Calculated properties

Formula & Space group & System & Theory & Average volume per atom [Å3/atom] \\
\hline
NiSrTeO$_{6}$ & P312 & - & HSE06 hybrid DFT & 13.1 \\
Sr$_{3}$C & Cmme & at 1.5 GPa & N12 & 32.5 \\
AuNi$_{2}$ZrHf & Cmmm & +1% biaxial strain in the (001) plane & DFT (PBEsol) & 15.8 \\
AgRh$_{7}$ & Fm$\bar{3}$m & +1.2% biaxial strain in the (001) plane & vdW-DF3-opt2 & 14.3 \\